First-principles data

Compound  Space group  System  Theory  Remark  Result
La3MnSb5  P63/mcm  -  hybrid DFT (HSE06)  -  electronic DOS in a window of about ±0.4 eV centered on the Fermi energy 0.348 states/eV per atom; spin polarization near the Fermi level 31.74 %; largest atomic spin magnetic moment 4.062 μB
ScFeSb (scandium iron antimonide)  P6_3mc, #186  spin polarisation off  r2SCAN-L  -  electronic DOS in a window of about ±0.4 eV centered on the Fermi energy 1.002 states/eV per atom
CuPbF6  P3  -  DFT (PBEsol)  -  electronic DOS in a window of about ±0.4 eV centered on the Fermi energy 0.269 states/eV per atom; spin polarization near the Fermi level -25.57 %; largest atomic spin magnetic moment 0.703 μB
Ti-Cu-Ni compound Ti5CuNi2  P4_2/mmc, #131  -  DFT (LDA)  -  electronic DOS in a window of about ±0.4 eV centered on the Fermi energy 1.526 states/eV per atom
PdGe2 (palladium germanide)  Cmce, #64  lattice parameters set to CoGe2 values  DFT (PBEsol)  -  electronic DOS in a window of about ±0.4 eV centered on the Fermi energy 0.302 states/eV per atom
Ni-Cu-Al compound Ni2Cu4Al9  P-3m1, #164  pressurized to 10 GPa  optB88-vdW  -  electronic DOS in a window of about ±0.4 eV centered on the Fermi energy 0.222 states/eV per atom
Sc-Ni-Cu compound Sc3Ni2Cu  P-3m1, #164  -2.4% (0001) biaxial strain  HISS  -  electronic DOS in a window of about ±0.4 eV centered on the Fermi energy 0.479 states/eV per atom; E_strained − E_unstrained 10.15 meV/atom; average of the two in-plane principal stresses (tension taken as positive) -4.179 GPa
Fe-Pt-Ni compound FePt3Ni2  P-1, #2  chemically ordered, C2/m  r2SCAN+rVV10  -  electronic DOS in a window of about ±0.4 eV centered on the Fermi energy 0.823 states/eV per atom; spin polarization near the Fermi level -56.91 %; largest atomic spin magnetic moment 3.324 μB
HfZr5C6 (hafnium zirconium carbide)  P6/mmm, #191  -  DFT (r2SCAN)  -  electronic DOS in a window of about ±0.4 eV centered on the Fermi energy 0.410 states/eV per atom
Rh-Fe compound Rh5Fe  P4/mmm, #123  -  hybrid DFT (HSE06)  -  electronic DOS in a window of about ±0.4 eV centered on the Fermi energy 0.744 states/eV per atom; largest atomic spin magnetic moment 3.559 μB
Mg-Ti-Fe compound MgTi3Fe8  R3m, #160  -  DFT (r2SCAN)  doubtful  electronic DOS in a window of about ±0.4 eV centered on the Fermi energy 0.557 states/eV per atom; spin polarization near the Fermi level -18.56 %; largest atomic spin magnetic moment 2.497 μB
Hg6S2SeTe3  C2/m, #12  -  revTPSS  -  electronic DOS in a window of about ±0.4 eV centered on the Fermi energy 0.472 states/eV per atom
Hf-V-Mo-W compound HfV8Mo2W  P3m1, #156  pressurized to 10 GPa  SCAN  -  electronic DOS in a window of about ±0.4 eV centered on the Fermi energy 0.715 states/eV per atom
silver(II) hexafluoroantimonate (AgSb2F12)  P-1, #2  -0.8% (001) biaxial strain  rVV10  doubtful: the average over energy may be far from the value at the Fermi level itself, and can even change the other way  electronic DOS in a window of about ±0.4 eV centered on the Fermi energy 0.264 states/eV per atom
Sn3MgC4N8  R-3m, #166  lattice parameters set to MgZn3C4N8 values  DFT (PBEsol)  -  electronic DOS in a window of about ±0.4 eV centered on the Fermi energy 0.084 states/eV per atom; single-crystal elastic constant C11 101.7 GPa; single-crystal elastic constant C12 165.7 GPa; single-crystal elastic constant C13 223.0 GPa; single-crystal elastic constant C33 449.7 GPa; single-crystal elastic constant C44 -15.17 GPa
W-Cr-Pt compound WCrPt6  Pmm2, #25  -  DFT (r2SCAN)  -  electronic DOS in a window of about ±0.4 eV centered on the Fermi energy 0.873 states/eV per atom; largest atomic spin magnetic moment 3.242 μB
MoN  I4/mmm  on the lattice of CrN  DFT (LDA)  -  electronic DOS in a window of about ±0.4 eV centered on the Fermi energy 0.633 states/eV per atom
V2Te (vanadium telluride)  C2/m, #12  lattice parameters set to Ti2Te values  DFT (PBEsol)  doubtful: a control may not isolate what it is meant to, or may not be quite as described  electronic DOS in a window of about ±0.4 eV centered on the Fermi energy 0.792 states/eV per atom
Fe-Cd-In compound FeCdIn5  Ama2, #40  -  DFT (LDA)  -  electronic DOS in a window of about ±0.4 eV centered on the Fermi energy 0.653 states/eV per atom; spin polarization near the Fermi level -32.89 %; largest atomic spin magnetic moment 2.260 μB
Au-Al compound Au5Al2  C2/c, #15  lattice parameters set to Cd5Al2 values  WC  -  electronic DOS in a window of about ±0.4 eV centered on the Fermi energy 0.339 states/eV per atom
Ba-Ca-Pd-Cu compound BaCa3Pd6Cu2  R3m, #160  -  hybrid DFT (HSE06)  -  electronic DOS in a window of about ±0.4 eV centered on the Fermi energy 0.308 states/eV per atom
indium monoantimonide (InSb)  Pmna, #53  -  AM05  -  electronic DOS in a window of about ±0.4 eV centered on the Fermi energy 0.512 states/eV per atom
Pt4NbSSe9  P3m1, #156  -  r2SCAN+rVV10  -  electronic DOS in a window of about ±0.4 eV centered on the Fermi energy 0.231 states/eV per atom
VSSe  Cm  spins alternating (010) planes  r2SCAN+D3(BJ)  -  electronic DOS in a window of about ±0.4 eV centered on the Fermi energy 0.512 states/eV per atom; largest atomic spin magnetic moment 0.522 μB; total energy referenced to the ferromagnetically initialised calculation 101.7 meV per V atom